atomic Si adsorbed on the Si/W-terminated surface of (110)-oriented C11b WSi₂ (ideal cut) was studied in RPBE + transition-state theory with r²SCAN vibrations (remark: the same calculation in r2SCAN missed its lab check on pure metals' adatoms; this ideal face wouldn't be stable in equilibrium), where its log10 D of the defect itself, not weighted by its concentration, in cm²/s at 300 °C along [1̄10] equals -7.5.